Calculated properties

(diisopropylamino)silane adsorbed on amorphous SiO2 with 4.1 OH per 100 Å² of surface (lateral cell area: 1.45 nm²) was studied in HSE06-D3(BJ)//r2SCAN+rVV10 (remark: not checked against measurements; one patch of a glass that a learned potential made; the reference surface relaxed to a lower form; the slab has a lower form), where its energy of molecular adsorption, with negative values meaning bound equals -1.13 eV.